Computed values

crystal; theory; ΔEf [eV per atom]
A15 V₃Pt; HSE06; -0.53